Simulation summary

Mg diffusion in bulk hcp Ru by RPBE (remark: the same calculation in r2SCAN missed its lab check) => migration barrier of the pair of substitutional Mg and a vacancy on Ru sites 2.16 eV